formula & symmetry & method & result \\
\hline
Pd5AuAs2 & Immm & r2SCAN & incompressibility 145 GPa \\
Fe$_{17}$Ni$_{12}$ & I$\bar{4}$3m, No. 217 & r2SCAN & Fe 3d contribution to N(E$_F$) in states per eV per Fe atom 0.63; Ni 3d contribution to N(E$_F$) in states per eV per Ni atom 0.57 \\
Ni$_9$Se$_8$ & Fm$\bar{3}$m, No. 225 & r2SCAN & incompressibility 90 GPa \\
YMg$_2$Ti$_3$S$_8$ & R$\bar{3}$m, No. 166 & HSE06 & calculated minimum vertical gap between the valence and conduction bands 1.90 eV \\
La$_2$Co$_2$Si & C2/c, No. 15 & r2SCAN & magnitude of e²qQ/h at the Co site 69.8 MHz; highest ν$_{NQR}$(Co) 14.9 MHz; electric field gradient (EFG) V$_{zz}$ at silicon nuclei -2.54 ×10²¹ V/m²; silicon electric field gradient (EFG) asymmetry parameter 0.56 \\
C$_8$H$_6$N$_4$O$_2$ & P2$_1$/c, No. 14 & r²SCAN+rVV10 & electron effective mass in a direction tilted 2 degrees from the a axis 3.8 m₀; effective electron mass in the b direction 10 m₀; electron effective mass at 2° from the normal to the ab plane 17 m₀ \\
In$_3$Ga$_4$Sn$_2$ & P$\bar{1}$, No. 2 & r2SCAN & real part of the relative permittivity at 633 nm -31; imaginary relative permittivity (2nk) at 633 nm 27 \\
BaGeB2Se6 & P1 & r2SCAN & electron effective mass at 18° from the normal to the ab plane 1.0 m₀; electron effective mass along an axis tilted 16 degrees from [11$\bar{1}$] 2.0 m₀; electron effective mass along an axis tilted 12 degrees from [1$\bar{1}$0] 3.5 m₀ \\